{"formula": "(001)-oriented SrRu2Zn2B surface", "sg": "P4/mmm", "case": "terminated by a half layer of Sr, with Zn beneath", "xc": "r²SCAN", "work function [eV]": 2.14}